DFT results

- LaRu2 in P63/mmc, (0001) face: PBE work function Φ 2.41 eV
- Ca5Sb3F in Pnma: HSE06 calculated direct band gap 1.62 eV
- 900 °C-grown Ge with 10^20/cm³ B doping and 10^18.8/cm³ P co-doping: VASP (PBEsol with hybrid band edges) log10 of the hole concentration in cm⁻³ 19.97, log10 of the solubility limit in cm⁻³ 17.64, supersaturation of the dopant 0.507 eV
- NaAcSiSe4 in Ama2, hydrogen at an interstitial site: the study of a defect (r2SCAN, against HSE06's band edges) formation energy of the defect with the Fermi level at mid-gap, under growth conditions that favour it 1.81 eV